First-principles data

bare, unpassivated (-111) surface of the monoclinic polymorph of ZrO₂, surface Zr atom (bonded to 6 O, and to Se of the adsorbate; 0.8 Å below the adsorbate-free surface's top heavy atom; one of 2 alike) beside reacted H2Se (split into HSe (on Zr) and H (on O)), adsorbate coverage of 0.75 per nm² | PBEsol ΔSCF on r2SCAN+rVV10 geometries (remark: its lab check passed, but had no case like this; other products may be lower; less sure for a transition metal in a compound) | core-level Zr 3d5/2 binding-energy shift (relative to the substrate's own line): -0.23 eV